First-principles data

According to PBE, anatase TiO2 (-1% equibiaxial strain in (001)) has an E(ε) − E(0) of 1.818 meV/atom and an average in-plane stress (tensile positive) of -2.515 GPa.